DFT-r2SCAN run on FePt2Sc (P4/mmm) finished: ε_2 at 0.5 eV excluding the intraband (Drude) term = 51, ε_2 at 0.75 eV excluding the intraband (Drude) term = 39, ε_2 at 1 eV excluding the intraband (Drude) term = 32, ε_2 at 1.25 eV excluding the intraband (Drude) term = 23, ε_2 at 1.5 eV excluding the intraband (Drude) term = 23, ε_2 at 2 eV excluding the intraband (Drude) term = 22
DFT-r2SCAN run on SnVZr (I4/mmm) finished: ε_2 at 3 eV excluding the intraband (Drude) term = 13, ε_2 at 5 eV excluding the intraband (Drude) term = 7.9
DFT-r2SCAN run on ZrTiNi4 (F-43m) finished: ε_2 at 3 eV excluding the intraband (Drude) term = 17, ε_2 at 5 eV excluding the intraband (Drude) term = 8.1
DFT-r2SCAN run on Mn2Nb3V (P4/mmm) finished: ε_2 at 3 eV excluding the intraband (Drude) term = 26, ε_2 at 5 eV excluding the intraband (Drude) term = 16
DFT-r2SCAN run on Al2CePd2 (P4/nmm) finished: ε_2 at 0.5 eV excluding the intraband (Drude) term = 97, ε_2 at 0.75 eV excluding the intraband (Drude) term = 53, ε_2 at 1 eV excluding the intraband (Drude) term = 36, ε_2 at 1.25 eV excluding the intraband (Drude) term = 24, ε_2 at 1.5 eV excluding the intraband (Drude) term = 19, ε_2 at 2 eV excluding the intraband (Drude) term = 13
DFT-r2SCAN run on AsAu5Ba6 (Immm) finished: ε_2 at 0.5 eV excluding the intraband (Drude) term = 52, ε_2 at 0.75 eV excluding the intraband (Drude) term = 24, ε_2 at 1 eV excluding the intraband (Drude) term = 12, ε_2 at 1.25 eV excluding the intraband (Drude) term = 9.5, ε_2 at 1.5 eV excluding the intraband (Drude) term = 9.3, ε_2 at 2 eV excluding the intraband (Drude) term = 8.6
DFT-r2SCAN run on Fe2NiRh (I4/mmm) finished: ε_2 at 3 eV excluding the intraband (Drude) term = 19, ε_2 at 5 eV excluding the intraband (Drude) term = 5.7
DFT-r2SCAN run on TmMgIn (P-62m) finished: ε_2 at 3 eV excluding the intraband (Drude) term = 13, ε_2 at 5 eV excluding the intraband (Drude) term = 7.1
DFT-r2SCAN run on Mg3Pd7Si4 (C2/m) finished: ε_2 at 3 eV excluding the intraband (Drude) term = 11, ε_2 at 5 eV excluding the intraband (Drude) term = 6.4
DFT-r2SCAN run on CeIr2Si (I41/amd) finished: ε_2 at 0.5 eV excluding the intraband (Drude) term = 38, ε_2 at 0.75 eV excluding the intraband (Drude) term = 38, ε_2 at 1 eV excluding the intraband (Drude) term = 28, ε_2 at 1.25 eV excluding the intraband (Drude) term = 26, ε_2 at 1.5 eV excluding the intraband (Drude) term = 28, ε_2 at 2 eV excluding the intraband (Drude) term = 26
DFT-r2SCAN run on AsBa2Pt8 (Amm2) finished: ε_2 at 0.5 eV excluding the intraband (Drude) term = 71, ε_2 at 0.75 eV excluding the intraband (Drude) term = 50, ε_2 at 1 eV excluding the intraband (Drude) term = 42, ε_2 at 1.25 eV excluding the intraband (Drude) term = 30, ε_2 at 1.5 eV excluding the intraband (Drude) term = 28, ε_2 at 2 eV excluding the intraband (Drude) term = 22
DFT-r2SCAN run on H3IrY (Cmcm) finished: ε_2 at 0.5 eV excluding the intraband (Drude) term = 1.6, ε_2 at 0.75 eV excluding the intraband (Drude) term = 0.89, ε_2 at 1 eV excluding the intraband (Drude) term = 2.5, ε_2 at 1.25 eV excluding the intraband (Drude) term = 2.3, ε_2 at 1.5 eV excluding the intraband (Drude) term = 1.7, ε_2 at 2 eV excluding the intraband (Drude) term = 2.8
DFT-r2SCAN run on Nb3O (R-3c) finished: ε_2 at 0.5 eV excluding the intraband (Drude) term = 69, ε_2 at 0.75 eV excluding the intraband (Drude) term = 54, ε_2 at 1 eV excluding the intraband (Drude) term = 53, ε_2 at 1.25 eV excluding the intraband (Drude) term = 34, ε_2 at 1.5 eV excluding the intraband (Drude) term = 26, ε_2 at 2 eV excluding the intraband (Drude) term = 28
DFT-r2SCAN run on HfN4NbSc2 (P2/m) finished: ε_2 at 0.5 eV excluding the intraband (Drude) term = 8.4, ε_2 at 0.75 eV excluding the intraband (Drude) term = 9.4, ε_2 at 1 eV excluding the intraband (Drude) term = 15, ε_2 at 1.25 eV excluding the intraband (Drude) term = 26, ε_2 at 1.5 eV excluding the intraband (Drude) term = 15, ε_2 at 2 eV excluding the intraband (Drude) term = 4.6
DFT-r2SCAN run on MgGa2 (P6/mmm) finished: ε_2 at 0.5 eV excluding the intraband (Drude) term = 85, ε_2 at 0.75 eV excluding the intraband (Drude) term = 75, ε_2 at 1 eV excluding the intraband (Drude) term = 46, ε_2 at 1.25 eV excluding the intraband (Drude) term = 46, ε_2 at 1.5 eV excluding the intraband (Drude) term = 27, ε_2 at 2 eV excluding the intraband (Drude) term = 19
r2SCAN+rVV10 run on BaSrLa2Se4 (P2/m) finished: ε_2 at 3 eV excluding the intraband (Drude) term = 0.52, ε_2 at 5 eV excluding the intraband (Drude) term = 6.7
DFT-r2SCAN run on LaYRh2 (P4/mmm) finished: ε_2 at 3 eV excluding the intraband (Drude) term = 13, ε_2 at 5 eV excluding the intraband (Drude) term = 8.7
DFT-r2SCAN run on La2PtRh (Amm2) finished: ε_2 at 3 eV excluding the intraband (Drude) term = 14, ε_2 at 5 eV excluding the intraband (Drude) term = 9.0
DFT-r2SCAN run on Ca8Mg2In (Imm2) finished: ε_2 at 3 eV excluding the intraband (Drude) term = 3.4, ε_2 at 5 eV excluding the intraband (Drude) term = 2.8
DFT-r2SCAN run on AlLaPdZn2 (Imm2) finished: ε_2 at 0.5 eV excluding the intraband (Drude) term = 87, ε_2 at 0.75 eV excluding the intraband (Drude) term = 66, ε_2 at 1 eV excluding the intraband (Drude) term = 43, ε_2 at 1.25 eV excluding the intraband (Drude) term = 25, ε_2 at 1.5 eV excluding the intraband (Drude) term = 16, ε_2 at 2 eV excluding the intraband (Drude) term = 12
DFT-r2SCAN run on AuCTi3 (P2_1/m) finished: ε_2 at 3 eV excluding the intraband (Drude) term = 12, ε_2 at 5 eV excluding the intraband (Drude) term = 10
DFT-r2SCAN run on Au4Ga2Bi3 (C2/m) finished: ε_2 at 3 eV excluding the intraband (Drude) term = 10, ε_2 at 5 eV excluding the intraband (Drude) term = 5.2
DFT-r2SCAN run on Fe4HfTi3 (P4/mmm) finished: ε_2 at 0.5 eV excluding the intraband (Drude) term = 19, ε_2 at 0.75 eV excluding the intraband (Drude) term = 21, ε_2 at 1 eV excluding the intraband (Drude) term = 19, ε_2 at 1.25 eV excluding the intraband (Drude) term = 18, ε_2 at 1.5 eV excluding the intraband (Drude) term = 22, ε_2 at 2 eV excluding the intraband (Drude) term = 36
DFT-r2SCAN run on Ag2AuZn3 (Fmmm) finished: ε_2 at 0.5 eV excluding the intraband (Drude) term = 102, ε_2 at 0.75 eV excluding the intraband (Drude) term = 39, ε_2 at 1 eV excluding the intraband (Drude) term = 25, ε_2 at 1.25 eV excluding the intraband (Drude) term = 24, ε_2 at 1.5 eV excluding the intraband (Drude) term = 27, ε_2 at 2 eV excluding the intraband (Drude) term = 13
r2SCAN+rVV10 run on La4Sb2AsTe (P2/m) finished: ε_2 at 3 eV excluding the intraband (Drude) term = 9.5, ε_2 at 5 eV excluding the intraband (Drude) term = 8.5
DFT-r2SCAN run on Sc4Se2SiTe (P2/m) finished: ε_2 at 3 eV excluding the intraband (Drude) term = 7.0, ε_2 at 5 eV excluding the intraband (Drude) term = 8.3
DFT-r2SCAN run on AgAl5PtSr (Imm2) finished: ε_2 at 0.5 eV excluding the intraband (Drude) term = 27, ε_2 at 0.75 eV excluding the intraband (Drude) term = 32, ε_2 at 1 eV excluding the intraband (Drude) term = 30, ε_2 at 1.25 eV excluding the intraband (Drude) term = 29, ε_2 at 1.5 eV excluding the intraband (Drude) term = 21, ε_2 at 2 eV excluding the intraband (Drude) term = 22
DFT-r2SCAN run on Al3CuLa2Pt4 (P-4m2) finished: ε_2 at 3 eV excluding the intraband (Drude) term = 8.7, ε_2 at 5 eV excluding the intraband (Drude) term = 7.6
DFT-r2SCAN run on CoMoTa2 (P4/mmm) finished: ε_2 at 0.5 eV excluding the intraband (Drude) term = 64, ε_2 at 0.75 eV excluding the intraband (Drude) term = 26, ε_2 at 1 eV excluding the intraband (Drude) term = 20, ε_2 at 1.25 eV excluding the intraband (Drude) term = 23, ε_2 at 1.5 eV excluding the intraband (Drude) term = 28, ε_2 at 2 eV excluding the intraband (Drude) term = 30
DFT-r2SCAN run on AlPdSc (P-62m) finished: ε_2 at 3 eV excluding the intraband (Drude) term = 11, ε_2 at 5 eV excluding the intraband (Drude) term = 8.7
DFT-r2SCAN run on CuLaPdSi2 (I-4m2) finished: ε_2 at 3 eV excluding the intraband (Drude) term = 11, ε_2 at 5 eV excluding the intraband (Drude) term = 8.7
DFT-r2SCAN run on C4Hf3Sc (P2/c) finished: ε_2 at 3 eV excluding the intraband (Drude) term = 8.0, ε_2 at 5 eV excluding the intraband (Drude) term = 6.6